First-principles data

compound & symmetry & system & method & remark & result \\
\hline
alpha-cristobalite SiO$_{2}$ (101) surface carrying 4.9 × 10¹⁴ single silanols/cm² & - & band of the symmetric Si-O stretch of O bonded to C and Si (mixed with the skeletal bend at Si bonded to C and three O; one mode per cell) at the reacting site after the step O-H* + Si(nPr)(OMe)3 → O-Si(nPr)(OMe)2* + MeOH, 1.6 nm² cell & DFT (PBEsol) & not checked against measurements; the product may have lower forms & infrared intensity per cell for polarization perpendicular to the surface 23 km/mol \\
gas-phase dissociative ionization e⁻ + GaMe2(OMe) → GaMe2 + OCH3⁺ (rearranged) + 2 e⁻ & - & - & CCSD(T)//ωB97X-D3(BJ) & not checked against measurements & minimum energy thermochemically required for the reaction at 0 K 11.36 eV \\
AlN & F-43m & interstitial He at the intrinsic stacking fault on (111), charge 0 & r²SCAN (VASP) & - & helium Bader net charge at the most energetically favourable site within the fault -0.1 e; d$_{min}$(He–Al) at the minimum-energy site in the fault 1.975 angstrom; Bader charge on He in the bulk-like region far from the fault -0.1 e; distance from He to its nearest Al neighbor in the bulk-like region far from the fault 1.938 angstrom; V$_{rel}$ (far from the fault) 3.4 Å³ \\
amorphous InGaO_x (In/Ga = 3/1) & - & O atom (of a hydroxyl; neighbours In at 2.14 Å (which has 6 O), In at 2.31 Å (6 O); H at 0.968 Å; 0.97 Å from the defect) at interstitial H (charge -1; as a hydroxyl; nearest metals In at 2.6 Å, Ga at 2.8 Å, Ga at 2.8 Å, In at 2.9 Å and Ga at 3.0 Å) & HSE06 ΔSCF on r²SCAN geometries & a learned potential made the glass; it may ionize in a larger cell; metals trap two of the electrons, and in HSE06 such forms are almost never as stable as charge +1; without the cell's charged background, about 0.2 eV higher per unit of positive charge & O 1s core-level shift (CLS) from the mean O binding energy in the pristine film 1.05 eV \\